{"compound": "Ca3CoCrO6", "space_group": "R-3c, #167", "method": "PBE+U", "cell volume per atom [A^3/atom]": 12}